Crystal; Space group; Theory; Shear modulus [GPa]; Young's modulus [GPa]
GaHfSc2; P-3m1, no. 164; r2SCAN meta-GGA; 47; 118